{"compound": "Cd2GaBiO6", "space_group": "R3", "method": "DFT (PBEsol)", "remark": "doubtful: the gap is so narrow that the bands may be crossed or inverted", "calculated Eg^dir [eV]": 0.060}
{"compound": "La2AgAuO4", "space_group": "P-1", "method": "hybrid DFT (HSE06)", "calculated Eg^dir [eV]": 3.007}
{"compound": "rock-salt PbTe", "space_group": "Fm-3m", "method": "HISS", "calculated Eg^dir [eV]": 1.271, "measured": "smallest direct gap 0.32 eV (rocksalt, 300 K)"}
{"compound": "K3SeF", "space_group": "Pm-3m", "method": "HSE06@PBE", "calculated Eg^dir [eV]": 3.250}